triclinic RbPtF6 (space group P-1, #2) by HSE06 => theoretical smallest valence-to-conduction band separation at the same k-point 1.58 eV
monoclinic Rb3Sc2USe6 (space group C2/m, #12) by r2SCAN+rVV10 => avg. Bader charge (Rb) 0.78 e, avg. Bader charge (Sc) 1.82 e, avg. Bader charge (U) 1.86 e, avg. Bader charge (Se) -1.30 e
SrAg2PbBr6 (space group R-3) by r2SCAN+rVV10 => electron mass m* in the basal (ab) plane 0.54 m0, me* along c 2.3 m0
Ca2MgFeO6 (space group C2/m) by r2SCAN+U => Ca-3d N(EF) per eV per Ca atom 0.060, Fe-3d N(EF) per eV per Fe atom 0.025, O-2p N(EF) per eV per O atom 0.64